Calculated properties

| Compound | System | Method | Remark | Mean Born effective charge of Ba along a [e] | Mean Born effective charge of Ba along b [e] | Mean Born effective charge of Ba along c [e] | Mean Born effective charge of Sn along a [e] | Mean Born effective charge of Sn along b [e] | Mean Born effective charge of Sn along c [e] |
|---|---|---|---|---|---|---|---|---|---|
| perovskite BaSnO3 | (111) film at 0% biaxial strain, space group Pm-3m, pseudocubic axes a ≤ b ≤ c | PBEsol on r2SCAN+rVV10 geometries | not checked against measurements | 2.78 | 2.78 | 2.77 | 4.44 | 4.44 | 4.44 |